Computed values

| crystal | space group | case | functional | remark | result |
|---|---|---|---|---|---|
| Y$_3$Au$_2$In | P4/mmm, tetragonal | +1% biaxial strain in the (100) plane | DFT (PBEsol) | - | lowest q = 0 optical phonon frequency ν$_{opt}$ (minus sign if imaginary) 46.26 cm⁻¹ |
| Co2In3 | P-3m1 | - | hybrid DFT (HSE06) | doubtful | volume per atom 19.9 Å3/atom |